{"formula": "BaWRe2N6", "sg": "Amm2", "case": "spin-orbit: if heavy", "xc": "Eliashberg theory (on r²SCAN's linear response, with PBEsol's spin-orbit correction)", "clean-limit coherence length (r2SCAN, with any SOC correction) [nm]": 23, "superconducting gap variation across the Fermi surface (r2SCAN, SOC-corrected where applicable) [%]": 49, "λ⟨ω²⟩ (r2SCAN, with any SOC correction) [meV²]": 1335}
{"formula": "Er2HfS5", "sg": "C2/m", "xc": "r²SCAN+rVV10", "bulk modulus [GPa]": 48}
{"formula": "Cd2NiO4", "sg": "P4_122", "case": "temperature: 600, carriers: holes, doping: 19", "xc": "AMSET, without screening, in r²SCAN+U with spin-orbit coupling", "hole mobility at 600 K (AMSET) [cm2/V·s]": 1, "S (AMSET, p = 10¹⁹ cm⁻³, T = 600 K) [μV K⁻¹]": 624, "peak thermoelectric power factor (PF) for holes calculated with AMSET at 600 K [μW/(cm K²)]": 6.7}
{"formula": "ScTa3O6", "sg": "P6322", "xc": "HSE06", "calculated smallest direct band-gap energy Eg,dir [eV]": 2.05}
{"formula": "Mg3Al4N6", "sg": "P-3m1", "xc": "r2SCAN", "average volume per atom [A^3/atom]": 10.9}
{"formula": "CuTa3O8", "sg": "P2_1/c", "case": "temperature: 300", "xc": "r2SCAN", "c-axis lattice thermal conductivity at 300 K from the Boltzmann transport equation with r2SCAN [W/m-K]": 5.65}
{"formula": "Sc2N", "sg": "R-3m", "xc": "r2SCAN", "mass density [g/cm^3]": 3.60, "decomposition energy ΔEd (compound minus competing phases) [meV/atom]": 49, "atomization energy per atom [eV/atom]": 5.70, "electronic density of states at the Fermi level N(EF) [per eV per atom]": 0.74}
{"formula": "In4Sn2Bi", "sg": "I4/mmm", "xc": "r²SCAN, from the Fermi surface", "mean intraband plasma frequency [eV]": 7.45}
{"formula": "YAl3Ge3", "sg": "R-3", "xc": "r2SCAN", "shear modulus [GPa]": 44, "Young's modulus of elasticity [GPa]": 108}
{"formula": "2H-tin disulfide", "sg": "P-3m1", "xc": "HSE06", "calculated smallest direct band-gap energy Eg,dir [eV]": 2.72, "experiment": "smallest direct gap 2.88 eV (CdI2 type, single crystal, forbidden direct transitions, optical absorption)"}
{"formula": "YScZr2N4", "sg": "R-3m", "case": "spin-orbit: if heavy", "xc": "r2SCAN", "logarithmic average phonon frequency ω_log [meV]": 38.9, "London magnetic penetration depth of the defect-free crystal (r2SCAN plus any SOC correction) [nm]": 38, "clean-limit coherence length (r2SCAN, with any SOC correction) [nm]": 419, "superconducting gap variation across the Fermi surface (r2SCAN, SOC-corrected where applicable) [%]": 40, "λ⟨ω²⟩ (r2SCAN, with any SOC correction) [meV²]": 965}
{"formula": "NiSiO3", "sg": "C2/c", "xc": "Boltzmann equation in the hybrid HSE06", "ratio of coherences' conductivity κC to total lattice thermal conductivity at 300 K (Boltzmann equation, HSE06) [%]": 10.29, "average phonon linewidth-to-frequency ratio at 300 K from the Boltzmann transport equation with HSE06 [%]": 1.96}